Calculated properties

LAK gives Nb2OsB2 (P4/mnc) (r2SCAN structure) an average Fermi velocity of 3.32 ×10⁵ m/s. r²SCAN on r²SCAN+rVV10 geometries gives a C atom (in C6H18HfN3; bonded to 3 H and N; C-N 1.45 Å) of the adsorbed product of the step Hf(NMe2)4 → Hf(NMe2)3* + NMe2* on clean (111) surface of rhodium (surface coverage 1.01 nm⁻²) (remark: the product may have lower forms) a net Bader charge of the carbon atom in the ground state of 0.38 e. RPBE predicts that a single Mo adatom on Ru(0001) covered by one pseudomorphic Al layer (remark: the same calculation in r2SCAN+rVV10 missed its lab check on metal adatoms; functionals disagree on its spin; the added element's arrangement is assumed) has an adsorption energy relative to the free atom (negative = bound) of -2.795 eV. r2SCAN predicts that the asymmetric 48.2° grain boundary (5 -7 1)/(-1 -1 1) (Σ15) in L12 Al3Sc has a largest interstitial void radius (void center to nearest nucleus) of 2.41 Å.